| Formula | Symmetry | System | Method | Remark | Highest zone-center phonon frequency [cm-1] |
|---|---|---|---|---|---|
| Sc$_{3}$GaC | Pm$\bar{3}$m, cubic | - | PET-MAD-S 1.6 (machine-learned potential) | without LO-TO splitting | 510 |
| Eu3In2O5F2 | I4/mmm | - | SevenNet-l3i5 (machine-learned potential) | without LO-TO splitting | 650 |
| HfVO$_{4}$ | I$\bar{4}$m2, tetragonal | initial structure: I$\bar{4}$m2 | CHGNet 0.3.0 (machine-learned potential) | without LO-TO splitting | 562 |
| HfSSe | P3m1, trigonal | ε$_{biax}$ = +1% in the (0001) plane | PBE+D3(BJ) | without LO-TO splitting | 298 |